- TaO2⁻ formation by gas-phase elimination of atomic I from TaO2I⁻: ωB97M-V//ωB97X-D3(BJ) (remark: not checked against measurements) energy change on dissociation at 0 K 3.68 eV
- gas-phase dissociation PH2(NEtMe)⁺ → PH2⁺ + NEtMe: ωB97M-V//ωB97X-D3(BJ) (remark: not checked against measurements) energy change on dissociation at 0 K 4.73 eV